Computed values

Mg4Ag5Sn(1 1 0) surface (space group P4/mmm), 9.6 Å thick film; HSE06 (remark: doubtful: it includes the strain energy of another functional's geometry); surface energy per unit area: 0.69 J/m²
Sc4IrCuAuIn (space group P2/m); optB88-vdW (remark: doubtful: it includes the strain energy of another functional's geometry); heat of formation: -0.71 eV per atom
Sc5HfZn6(0 1 0) surface (space group Cmmm), 7.0 Å thick film; r2SCAN; density of states within about 0.2 eV of the Fermi energy: 0.911 states/eV per atom
CdSnWO6 (space group P42nm); PBEsol; wavenumber of the lowest-lying optical phonon at the Brillouin zone centre (negative if imaginary): 63.56 cm⁻¹
RaAs3 (space group C2/m), Rb substituting for Ra, 1 in 8; HSE06; density of states within about 0.4 eV of the Fermi energy: 0.100 states/eV per atom
manganese aluminum boride MAB phase, substitutional W impurity at the Mn site (W_Mn), 1 out of 10; r2SCAN (remark: doubtful: it includes the strain energy of another functional's geometry); substitutional energy: 0.65 eV
Hf4Zr3C2N5 (space group P1); HSE06; density of states within about 0.4 eV of the Fermi energy: 0.233 states/eV per atom
Bi2Ge3O9 (space group P63/m), substitutional Ag impurity at the Bi site (Ag_Bi), 1 out of 4; r²SCAN+rVV10; total spin moment per cell: 2 Bohr magnetons; highest spin moment of any atom: 0.664 Bohr magnetons
Pt4Ag5 (space group I4/mmm); PBEsol; density of states within about 0.2 eV of the Fermi energy: 0.650 states/eV per atom; shear modulus (VRH average): 49.77 GPa; Hill Young's modulus E_H: 136.4 GPa; elastic stiffness c11: 250.3 GPa; elastic stiffness c12: 118.1 GPa; elastic stiffness c13: 157.3 GPa
CsGaBr4 (space group Pnma); HSE06; a: 12.55 Å; lattice parameter b: 7.655 Å; unit cell dimension c: 10.30 Å; calculated density: 3.506 g/cm3; mean nearest-neighbor separation: 2.594 Å; separation of the closest pair of atoms: 2.325 Å
Ti2AlC MAX phase, substitutional S impurity at the C site (S_C), 1 out of 8; MS0 (remark: doubtful: it includes the strain energy of another functional's geometry); substitutional energy: 0.14 eV
Ti3Ni4Ge4 (space group Immm); MACE-MPA-0 (machine-learned potential); shear modulus (VRH average): 73.45 GPa; Hill Young's modulus E_H: 190.5 GPa; Γ-point frequency of the computational cell's topmost phonon branch: 295.5 cm⁻¹; ν_VRH: 0.297; longitudinal wave speed c_L in a polycrystal: 5.928 km/s; transverse elastic wave velocity in the polycrystal: 3.187 km/s
BaPd4Bi2 (space group P42/mnm), neutral Bi vacancy (V_Bi), 28 atoms/cell; v2-sregTM; density of states within about 0.4 eV of the Fermi energy: 0.572 states/eV per atom
Ti4Ru2Ir (space group P-1); r2SCAN; mean atomic volume: 14.7 Å³/atom
SrPtAuAl5 (space group Imm2), (100) surface, 10.3 Å film; MS0 (remark: doubtful: it includes the strain energy of another functional's geometry); surface energy per unit area: 1.26 J/m²
MgAgCl3 (space group P-31m); N12; electron effective mass: 0.49 m₀